Simulation summary

crystal & symmetry & case & method & remark & result \\
\hline
amorphous In-Ga-Zn oxide (In:Ga:Zn = 1:4:1) & - & O atom (bonded to 1 In and 2 Ga; 3.03 Å from the defect) at an O vacancy (charge +2; the missing O was bonded to 3 Ga; nearest metals Ga at 1.6 Å, Ga at 2.3 Å, Ga at 3.0 Å, Ga at 3.2 Å and Ga at 3.3 Å) & r²SCAN & not checked against measurements; a learned potential made the glass; includes a lasting rearrangement of the glass; without the cell's charged background, about 0.2 eV higher per unit of positive charge; with the core hole its sign may differ & initial-state O 1s binding-energy shift (relative to its element's mean in the defect-free film) -0.50 eV; initial-state O 1s binding-energy shift (relative to the same atom without the defect) -0.02 eV \\
TaO(OH)₂–OTaO(OH)₂ + H2O (aqueous Ta–O cleavage, Ta₂O₅ cluster model) & - & 3 further explicit waters, in pure water, hydrolysis & PBE0-D3(BJ)/SMD//B3LYP-D4 & this method missed its lab check; includes the metal's uptake of water; the metal may hold too few waters; forms with a further bridge, which can be much lower, were left out & Gibbs energy of the reactant complex relative to the separated reactants (25 °C) -68.5 kJ/mol; Gibbs energy of the transition state relative to the separated reactants (Ta-O breaks and H transfer, 25 °C) -16.5 kJ/mol \\
monoclinic ZrO2 & P21/c & Ta on Zr's site next to Y on Zr's site, charge 0, atom: O with 1 Ta at 1.91 Å, 1 Zr at 2.19 Å and 1 Y at 2.23 Å, 1.9 Å from the defect & r2SCAN ΔSCF & such values missed their lab check & core-level O 1s binding-energy shift (relative to the same site in the perfect crystal) 0.12 eV; core-level O 1s binding-energy shift (relative to the mean over O's sites in the perfect crystal) -0.10 eV; initial-state part of the O 1s shift (relative to the same site in the perfect crystal) 0.12 eV; final-state (screening) part of the O 1s shift (relative to the same site in the perfect crystal) 0.00 eV \\
OH-terminated α-cristobalite SiO₂(101) with 4.9 single Si-OH groups per nm² & - & band of the O-H stretch of weakly hydrogen-bonded OH bonded to Si (the lower in wavenumber of 2 such; one mode per cell) at the reacting site before the step O-H* + SiH3(NiPr2) → O-SiH3* + HNiPr2, 1.6 nm² cell & PBEsol & such values missed their lab check in r2SCAN+rVV10 & harmonic wavenumber 3493 cm-1 \\
pristine Al(111) & - & surface Al atom (bonded to 9 Al, and to N of the adsorbate; 0.1 Å above the adsorbate-free surface's top heavy atom; one of 2 alike) beside reacted NO (split into N (on Al) and O (on Al)), coverage 0.91 per nm² & r2SCAN+rVV10 & other products may be lower & shortest bond length Al-Al 2.76 Å; longest bond length Al-Al 2.99 Å; bond length Al-N (to the adsorbate) 1.83 Å \\
reaction Si₃H₈* → SiH₃SiH₂SiH₂* + H* on Si-terminated MnP-type RhSi(011) (axes b < a < c) precovered with 10.1 F per nm² & - & 1.58 nm² cell & harmonic transition-state theory on RPBE//rev-vdW-DF2 & the surface itself rearranges; the layer rearranges into a lower form than its reference; the layer has a lower arrangement that the search missed; counts from the reactant's rearranged layer; may include a further rebuilding of the surface; a lower path, on which other bonds change too, may exist; the barrier may be too low, as DFT didn't follow the whole path; DFT didn't follow the whole path; the reactant is unbound in this method, so this means little & log10 of the forward rate constant in s⁻¹ (200 °C) 7.9; log10 of the forward rate constant in s⁻¹ (300 °C) 8.7; log10 of the forward rate constant in s⁻¹ (400 °C) 9.3 \\
substrate-free ZrO₂ film 6 cation layers thick, cut parallel to the (1̄11) plane of the monoclinic P21/c crystal & - & bare, doped with 1 Ca for Zr and 1 O vacancy per 44 Å² cell, dopants in the second cation layer & PBEsol on r2SCAN+rVV10 geometries & the same calculation in r2SCAN+rVV10 missed its lab check; includes a move of the O vacancy to the surface & segregation energy from the film's middle (negative if favorable) -0.931 eV per Ca \\
4H-carborundum & - & defect pair of boron substituting for carbon and chlorine substituting for carbon, in its lowest form at each charge & r²SCAN & not checked against measurements & transition level above valence band (+2/+1) 1.63 eV; pressure coefficient of the transition level's height above the valence band (+2/+1) 5 meV/GPa; pressure coefficient of the transition level's depth below the conduction band (+2/+1) -2 meV/GPa \\
hydroxylated hexagonal La2O3(0001), with 10.0 OH per nm² & - & band of the O-H stretch of hydrogen-bonded OH bonded to two La (one mode per cell) at the reacting site before the step O-H* + HfCl4 → O-HfCl3* + HCl, 1.2 nm² cell & r2SCAN+rVV10 & one of several forms of this termination & mean length of the stretching bonds 0.969 Å; Cartesian force constant between the bond's two atoms (along the bond) 46.5 eV/Å²; hydrogen-bond length from H to O 2.12 Å \\
bare, unpassivated (101̄0) AlN & - & C atom (in C2H5Zn; bonded to 2 H, C and Zn) of the adsorbed product of the step ZnEt2 → ZnEt* + Et*, coverage 1.08 per nm² & HSE06 ΔSCF on r2SCAN+rVV10 geometries & its lab check passed, but had no case like this; the product may have lower forms & core-level C 1s binding energy (from the vacuum level of the adsorbate-free surface, calibrated to one measured line) 289.19 eV \\
low-density a-InGaZnO₄ (ρ = 5.53 g/cm³) & - & O atom (of a hydroxyl; neighbours Ga at 1.94 Å (which has 4 O), Zn at 2.08 Å (4 O), Zn at 2.11 Å (4 O); H at 0.986 Å; 0.99 Å from the defect) at interstitial H (charge +1; as a hydroxyl; nearest metals Zn at 2.5 Å, Ga at 2.5 Å, Zn at 2.5 Å, Ga at 2.7 Å and Zn at 3.0 Å) & r2SCAN with a full core hole & such values missed their lab check; a learned potential made the glass & shift of the onset of the O K-edge absorption (relative to the same atom without the defect) 2.28 eV; shift of the centroid of the O K-edge absorption (relative to the same atom without the defect) 0.87 eV \\
rhombohedral dibismuth tritelluride & R3̄m & tin substituting for bismuth, in the growth that favours it most, with chemical potentials relative to the elements of -0.58 eV for Sn and -0.67 eV for Bi & r2SCAN+rVV10 with HSE06 band edges & not checked against measurements & formation energy with Fermi level at valence band top (charge 0) 0.41 eV; formation energy with Fermi level at valence band top (charge -1) 0.49 eV; formation energy with Fermi level in mid gap 0.07 eV \\
zinc-blende gallium monophosphide & - & defect pair of tellurium substituting for phosphorus and a phosphorus-site vacancy, charge +1, spin 1/2, about C1 symmetry, nucleus: P with 4 Ga at 2.33 to 2.37 Å, 2.37 Å from the atom with the most spin & r2SCAN on HSE06 geometries & this charge is never the stable one & net spin on the atom (in its Voronoi cell) 0.063 electrons \\
amorphous In-Ga-O with In:Ga = 2:1 & - & O atom (bonded to 4 In; 2.69 Å from the defect) at interstitial H (charge -1; as a hydroxyl; nearest metals In at 2.5 Å, In at 2.7 Å, In at 2.7 Å, In at 2.7 Å and In at 2.8 Å) & HSE06 on r2SCAN geometries & such values missed their lab check; a learned potential made the glass; metals trap two of the electrons, and in HSE06 such forms are almost never as stable as charge +1; includes a lasting rearrangement of the glass & quadrupole coupling C_Q of ¹⁷O 4.11 MHz \\
amorphous multicomponent oxide with In, Ga and Zn cations in a mole ratio of 2:1:3 & - & O atom (bonded to 1 In, 1 Ga and 1 Zn; 3.60 Å from the defect) at interstitial H (charge -1; as a hydroxyl; nearest metals Zn at 2.3 Å, Zn at 2.4 Å, Zn at 2.5 Å, Zn at 2.6 Å and In at 2.8 Å) & HSE06 on r2SCAN geometries & such values missed their lab check; a learned potential made the glass; metals trap two of the electrons, and in HSE06 such forms are almost never as stable as charge +1; includes a lasting rearrangement of the glass & quadrupole coupling C_Q of ¹⁷O -4.25 MHz \\
C54-TiSi₂(111) surface step SiH₂I₂(a) → SiHI₂(a) + H(a) (Si-terminated, 4.4 CH₃CH(CH₃)O/nm² preadsorbed) & - & 1.36 nm² cell & r2SCAN+rVV10//rev-vdW-DF2 & the same calculation in rev-vdW-DF2 missed its lab check on clean surfaces' barriers; the surface itself rearranges; the layer rearranges into a lower form than its reference; an adsorbed state may be short-lived; the layer has a lower arrangement that the search missed; counts from the reactant's rearranged layer; the top may be too high, as its layer is in a higher form than the reactant's; the search may have missed a lower arrangement of the layer & activation barrier from the adsorbed reactant 2.28 eV \\
Ru(C₆H₆)(chd)/H₂ thermal ALD process for Ru on Ru(0001) & - & doses: 10 Pa for 2 s then 100 Pa for 10 s, with 5 s purges, chd: 1,3-cyclohexadiene & a mean-field microkinetic model on rev-vdW-DF2 (worse than guessing on published processes) & this model missed its lab check; the model has no sink for the precursor's carbon, so any that stays limits growth; unlimited, CVD-like growth from an endless supply of gas, with solid C favoured; not yet steady & net Ru growth per cycle (100 °C) 5.3 atoms/nm² \\
ordered Hf₀.₅Zr₀.₅O₂ & Pc & aluminum substituting for zirconium, net spin 2 μB at charge +1 and 1 μB at charge 0 & r²SCAN & the same atoms are lower as another defect; one charge would lose its carrier to a band; the host also self-traps holes; from an extrapolated curve; such barriers missed their lab check, and real ones can be far lower & classical capture barrier from the configuration-coordinate curves (hole capture at charge 0) 0.25 eV; Marcus capture barrier (hole capture at charge 0) 0.27 eV \\
PtAl2 & Fm-3m & Zr migration by the vacancy mechanism, on Al's site, paired with a vacancy of Al & RPBE on r2SCAN geometries & the same calculation in r2SCAN missed its lab check & activation energy of diffusion at a fixed vacancy concentration 0.74 eV \\
AlH(CH₃)₂* → Al(CH₃)₂* + H* on the Al-terminated RuAl(100) surface with 2.5 acac/nm² preadsorbed & - & 1.61 nm² cell, acac: acetylacetonate & RPBE//rev-vdW-DF2 & this method puts whole depositions too far uphill & reaction energy (each species adsorbed separately) 0.48 eV \\
CH2CF2 adsorbed on Rh(100) & - & - & r2SCAN+rVV10//rev-vdW-DF2 & the same calculation in rev-vdW-DF2 missed its lab check on binding energies & harmonic free energy of adsorption at 10 Pa (200 °C) -0.45 eV; harmonic free energy of adsorption at 10 Pa (300 °C) -0.19 eV; harmonic free energy of adsorption at 10 Pa (400 °C) 0.06 eV \\
amorphous Ga-Zn-O with Ga:Zn = 2:1 & - & Ga atom (bonded to 4 O; 3.52 Å from the defect) at interstitial H (charge -1; as a hydroxyl; nearest metals Ga at 2.3 Å, Zn at 2.4 Å, Ga at 2.5 Å, Ga at 2.5 Å and Zn at 2.7 Å) & HSE06 on r2SCAN geometries & such values missed their lab check; a learned potential made the glass; metals trap two of the electrons; includes a lasting rearrangement of the glass & quadrupole coupling C_Q of ⁷¹Ga 13.3 MHz \\
monoclinic hafnium(IV) oxide & - & defect pair of fluorine substituting for oxygen and scandium substituting for hafnium, charge -1, spin 1/2, on the O site with 3 Hf at a mean 2.08 Å, about C1 symmetry, nucleus: Sc with 6 O at 2.05 to 2.31 Å and 1 F at 2.19 Å, part of the defect, 4.21 Å from the atom with the most spin & PBEsol on HSE06 geometries & transition-metal guests' couplings missed their lab check & isotropic ⁴⁵Sc hyperfine coupling a -0.44 MHz; axial ⁴⁵Sc hyperfine coupling b (A∥ = a + 2b) -0.18 MHz \\
amorphous In-Zn-O with In:Zn = 5:1 & - & O atom (bonded to 3 In at 2.04 to 2.07 Å), defect-free, quenched sample 3 & HSE06 on r2SCAN geometries & such values missed their lab check; a learned potential made the glass & quadrupole coupling C_Q of ¹⁷O 5.36 MHz \\
epitaxial Al₀.₂₅Ga₀.₇₅N constrained to the in-plane lattice of its GaN(0001) substrate & - & N atom (bonded to 3 Ga at 1.86 to 2.02 Å and 1 Al at 1.91 Å; 3.2 Å from the defect's centre; 1.7 Å into the Al0.25Ga0.75N from the interface at the N face (000-1) of GaN) at an N vacancy (charge +3; 1.6 Å into the Al0.25Ga0.75N from the interface at the N face (000-1) of GaN) in a stack & PBEsol ΔSCF on HSE06 geometries & atoms' shifts narrowly missed their lab check; one small model of the interface; the alloy is an ordered stand-in; includes this model's interface dipole & core-level N 1s binding-energy shift (relative to the mean line inside the GaN without the defect) 1.02 eV; initial-state part of the N 1s shift (relative to the mean line inside the GaN without the defect) 1.04 eV; final-state (screening) part of the N 1s shift (relative to the mean line inside the GaN without the defect) -0.02 eV \\
third transition state in the aqueous cleavage of the Si-Sb bond of Si(OH)3-SbH2 (a cluster model of antimony-doped silicon) by OH⁻ & - & 3 further explicit waters, etchant at 1 mol/L, associative path; at this point: H transfer & ωB97M-V/SMD//B3LYP-D4 & - & intrinsic atomic orbital charge on the central Si 1.90 e; intrinsic atomic orbital charge on the leaving Sb -0.14 e \\
α-germanium & - & defect pair of arsenic on a lattice site and antimony on a lattice site, at the measured lattice, charge 0, atom: Sb with 3 Ge at 2.62 to 2.63 Å, part of the defect & r2SCAN ΔSCF & such values missed their lab check, which had only other elements; one k-point can split like atoms by about 0.3 eV & core-level Sb 3d binding-energy shift (relative to Sb on Ge's site at charge +1) -0.93 eV; initial-state part of the Sb 3d shift (relative to Sb on Ge's site at charge +1) -0.97 eV; final-state (screening) part of the Sb 3d shift (relative to Sb on Ge's site at charge +1) 0.04 eV \\
beta-Ga2O3 & C2/m & Fe on Ga's site next to Zn on Ga's site, charge 0, spin 2, on the Ga site with 4 O at a mean 1.84 Å and the Ga site with 6 O at a mean 2.00 Å, about C1 symmetry, nucleus: Zn with 4 O at 1.90 to 2.03 Å, part of the defect, 3.37 Å from the atom with the most spin & HSE06 & the isotropic part lacks core polarization & isotropic ⁶⁷Zn hyperfine coupling a 1.55 MHz; axial ⁶⁷Zn hyperfine coupling b (A∥ = a + 2b) 0.25 MHz \\
an O vacancy near the interface of SiO2 on Si(001) (model 2) & - & 1.4 Å into the Si from interface 1, total charge 0, reaction: Si-Si + H2S → Si-SH + H-Si & r²SCAN & one path at one site in one model; may include a change elsewhere in the stack; not checked against measurements & energy of the initial state relative to the neutral site alone and H2S in the gas 0.85 eV; energy of the transition state relative to the neutral site alone and H2S in the gas 1.95 eV; energy of the final state relative to the neutral site alone and H2S in the gas 0.3 eV \\
alpha-gallium mononitride & - & sodium substituting for gallium, charge +1, C3v symmetry, local vibrational mode: the 3rd highest of 3, mostly of atoms other than the defect's Na, in a phonon gap & r²SCAN & its lab check passed, but had no case like this; the ground state's spin is unsure & harmonic wavenumber 456 cm-1; harmonic wavenumber (¹⁵N in place of ¹⁴N at an N 2.24 Å from the defect's Na) 445 cm-1 \\
the reaction Ir(C2H4)2(Cp)* → Ir(C2H4)(Cp)* + C2H4* on Ir(111) precovered with 5.6 CO per nm² & - & 1.61 nm² cell & rev-vdW-DF2 & this method missed its lab check on clean surfaces' barriers; DFT didn't follow the whole path & activation barrier from the adsorbed reactant 1.35 eV; energy of the transition state relative to the gas-phase reactant 0.39 eV \\
clean α-Al₂O₃(0001) slab & - & F atom (bonded to S; F-S 1.54 Å) of intact adsorbed SF4, coverage 0.73 per nm² & r2SCAN ΔSCF on r2SCAN+rVV10 geometries & not checked against measurements; partly dissociated, with a bond stretched by over 18%; at best metastable, as a reacted form is lower; less sure, as electrons probably drifted into a level that the hole pulls down & core-level F 1s binding-energy shift (relative to F bonded to S in gaseous SF4, 1.56 Å from its heavy neighbour) -1.22 eV; final-state (screening) part of the F 1s shift (relative to F bonded to S in gaseous SF4, 1.56 Å from its heavy neighbour) -1.68 eV \\